Calculated properties

Compound & System & Method & Remark & Result \\
\hline
Cu_Al in RhAl(110) (top surface layer, Al/Rh-terminated) & - & rev-vdW-DF2 & this method missed its lab check on pure metals & E_sub (Cu replacing Al, solid Cu and Al as references) 1.92 eV; segregation energy relative to the equivalent site 4.3 Å below the surface (negative if this site is favored) 0.08 eV \\
clean Mo(110) & reaction [C5H7O2]* + MoCp2H2 → H* + [C5H7O2]MoH(C5H5)2* (MoCp2H2 = bis(cyclopentadienyl)dihydridomolybdenum) at a full inhibitor layer of acetylacetone (enol) (bound by Hacac → C5H7O2* + ½ H2; 3.3 per nm²), 1.54 nm² periodic slab model & rev-vdW-DF2//r²SCAN+rVV10 & not checked against measurements; from a constrained structure, not a true saddle; its electronic state is in doubt & transition-state level, with the zero of energy at the separated reactants 6.17 eV; activation energy from the adsorbed state 6.70 eV \\
gas-phase dissociative ionization e⁻ + Ti(NH2)(NMe2) → Ti(NMe2) + NH2⁺ + 2 e⁻ & - & PBE0-D3(BJ)//ωB97X-D3(BJ) & not checked against measurements; a structure keeps a stray imaginary mode; a ground state's spin is unsure & thermodynamic threshold (T = 0 K) 15.06 eV \\
the aqueous cleavage of the Ge-H bond of GeH(GeH3)2-H (a cluster model of germanium) by water (helped by F⁻) & 3 further explicit waters, etchant at 1 mol/L, direct path with no adduct & ωB97M-V/SMD//B3LYP-D4 & this method missed its lab check; ωB97M-V's barriers for Ge and SiGe are far above those from measured etch rates & activation free energy at 25 °C (largest rise from the reactants or any earlier minimum) 160.8 kJ/mol; log10 k (Eyring, per bond, k in s⁻¹, 25 °C, 1 M etchant) -15.4; log k2 (Eyring, per bond, k2 in M⁻¹ s⁻¹, 25 °C, infinite dilution) -15.4 \\
(110) twin grain boundary in MnP-type NiSi decorated with interstitial N atoms & with 2.94 solute atoms per square nanometre & DFT (r2SCAN) & - & nearest-neighbour N–Si spacing (minimum) 1.77 Å; nearest-neighbour N–Ni spacing (minimum) 1.98 Å; net Bader charge of the N solute atom -2.25 e; expansion normal to the boundary relative to the clean boundary 0.20 Å \\
α-cristobalite SiO2(101) with 4.9 F atoms per nm² & reaction Si* + F* + Htfac(g) → Si(tfac)* + HF(g) (tfac = trifluoroacetylacetonate) at a top Si atom (originally bonded to 3 O and 1 F), in-plane supercell area: 1.63 nm2 & rev-vdW-DF2//r²SCAN+rVV10 & not checked against measurements & energy of reaction for ligand uptake 0.67 eV \\
P adatoms on the Ni-terminated (100) surface of δ-Ni2Si (axes b < a < c) & periodic surface cell of 1.05 square nanometres & optB88-vdW//rev-vdW-DF2 & not checked against measurements; the surface itself rearranges & average formation energy per adsorbate at a coverage of 11.5 nm⁻², relative to gas-phase PH3 and H2 -0.68 eV \\
amorphous InGaZnO4 with 6.9 OH per nm² & C atom (bonded to 3 H and C; one of 3 alike) of intact adsorbed GaEt3, coverage 0.86 per nm² & HSE06 ΔSCF on r²SCAN+rVV10 geometries & not checked against measurements; one small patch, and a learned potential made the glass; the surface is metastable, as it has a lower form & C 1s BE shift from TEGa vapor (reference atom: C bonded to 3 H and C) -1.06 eV \\
interstitial F in amorphous Ga-Zn oxide (Ga:Zn = 1:1) & at a site where it rests at charge -1 as a fluoride ion, with F bonded to Ga at 1.87 Å, Zn at 2.15 Å, Fermi level at the conduction band minimum, against ½F2 & DFT (r2SCAN) & a learned potential made the glass; not checked against measurements; one site in one model & E_form, charge state -1 -3.94 eV \\
hexagonal lanthanum(III) oxide & F incorporated on the O sublattice, charge 0, spin 1/2, on the O site with 6 La at a mean 2.73 Å, about C3v symmetry, nucleus: La with 7 O at 2.33 to 2.75 Å, 3.86 Å from the atom with the most spin, mean of 3 alike & r²SCAN on HSE06 geometries & this charge is never the stable one; the defect's images may have set the spin's place & Voronoi spin population of the atom 0.007 electrons \\
clean silicon (001) 2×1 surface with one arsenic atom just beneath the site & reaction SiH4(g) → SiH3* + H* (dissociative adsorption) at the two atoms of one dimer (bare Si and bare Si), 2.36 nm² simulation cell & HSE06-D3(BJ)//r²SCAN+rVV10 & not checked against measurements; its electronic state is in doubt & E_ads before reaction (negative = bound) -0.48 eV; product energy referenced to the separated reactants -2.10 eV \\
atomic O adsorbed on Ru(0001) precovered with 7.9 CO per nm² & 1.02 nm² cell & rev-vdW-DF2 & this method missed its lab check on clean surfaces & formation energy ΔEf with respect to gaseous H2O and H2 -0.35 eV; change in adsorption energy relative to the clean surface (positive = weaker binding) 0.28 eV \\
zinc-blende-type AlN alloyed with Zn and Si at cation fractions of 4.17% and 4.17%, respectively & unstressed, disorder represented by a single Al44Zn2Si2N48 quasirandom cell & HSE06 on r²SCAN+rVV10 geometries & not checked against measurements & VBM relative to wurtzite, aligned at the anions 0.70 eV; conduction band minimum relative to that of the wurtzite phase, anion-aligned -1.17 eV \\
baddeleyite (zirconium oxide) & Zr monovacancy, charge -3, spin 1/2, about C1 symmetry, nucleus: Zr with 7 O at 2.04 to 2.29 Å, 2.06 Å from the atom with the most spin & DD-PBE0 on HSE06 geometries & this charge is never the stable one & Voronoi spin population of the atom -0.015 electrons \\
amorphous Si3N4 with surface densities of 4.3 NH2 and 4.3 NH per nm² & reaction Mo(NtBu)2(NMe2)2 → MoC12H30N4* (in which the surface's N-Si bond parts; Mo(NtBu)2(NMe2)2 = bis(tert-butylimido)bis(dimethylamido)molybdenum), 2.33 nm² periodic slab model & ωB97M-V//r²SCAN+rVV10 & r2SCAN+rVV10 missed its lab check on barriers; its edge-sharing tetrahedra may be unusually reactive; one patch of a glass that a learned potential made; the slab has a lower form & activation energy from the adsorbed state 1.32 eV; transition-state level, with the zero of energy at the separated reactants 0.11 eV \\
an adlayer of acac on Rh(111) & 1.57 nm² cell, acac: acetylacetonate & rev-vdW-DF2 & - & work function at a coverage of 0.6 per nm² 4.95 eV; mean Bader charge per adsorbate at 0.6 per nm² -0.71 e; work function at a coverage of 1.3 per nm² 4.63 eV; mean Bader charge per adsorbate at 1.3 per nm² -0.74 e; work function at a coverage of 1.9 per nm² 4.37 eV; mean Bader charge per adsorbate at 1.9 per nm² -0.76 e \\